Compound & System & Functional & Minimum Zn-Al internuclear distance [angstrom] & d_min(Zn-Zn) [angstrom] & Expansion normal to the boundary relative to the clean boundary [angstrom] \\
\hline
Zn at the Σ11 (113)[11̄0] STGB of Al (fcc) & occupying Al lattice sites, 7.56 solutes per nm² & r²SCAN & 2.61 & 2.82 & -0.01 \\